[PBEsol] K2PbGe2Se4 (space group C2/m, No. 12): formation energy = -0.64 eV atom⁻¹